Calculations on Ti on the Zr site (Ti(Zr)) in Zr3HfC4 (space group Pm-3m, No. 221) (substituted fraction x = 1/12) with r²SCAN+SOC (remark: doubtful: it includes the strain energy of another functional's geometry) yield a substitution energy of 0.52 eV.
Calculations on Al on the In site (Al(In)) (site 3 of 4) in GaIn4As2Sb3 (space group Cm, No. 8) (substituted fraction x = 1/12) with AM05 (remark: doubtful: it includes the strain energy of another functional's geometry) yield a substitution energy of -0.08 eV.
With PBE+D3(BJ), we obtain for Sb on the S site (Sb(S)) (site 3 of 3) in W2S3Se (space group P-6m2, No. 187) (substituted fraction x = 1/18) a substitution energy of 2.79 eV.
Calculations on Ga on the Sn site (Ga(Sn)) in SnTiS4 (space group P3m1, No. 156) (substituted fraction x = 1/4) with DFT (LDA) (remark: doubtful: it includes the strain energy of another functional's geometry) yield a substitution energy of 0.06 eV.
Calculations on Ca on the Sr site (Ca(Sr)) in SrBaF4 (space group R-3m, No. 166) (substituted fraction x = 1/4) with optB88-vdW (remark: doubtful: it includes the strain energy of another functional's geometry) yield a substitution energy of 0.30 eV.
Calculations on Ba on the La site (Ba(La)) in Cu2YLaSb4 (space group P4mm, No. 99) (substituted fraction x = 1/4) with r²SCAN+D3(BJ)-ATM (remark: doubtful: it includes the strain energy of another functional's geometry) yield a substitution energy of 1.05 eV.
With DFT-PBE, we obtain for Se on the Sb site (Se(Sb)) in Au3K3Sb2 (space group R-3m, No. 166) (substituted fraction x = 1/8) (remark: doubtful) a substitution energy of -0.04 eV.
With PET-OMat-S (machine-learned potential), we obtain for Ti substituting for V in BVS4 (space group I-4) (1 in 5) (remark: doubtful: it relaxed to a cell whose proportions differ from the given one's by over 8%) a substitution energy of -0.35 eV.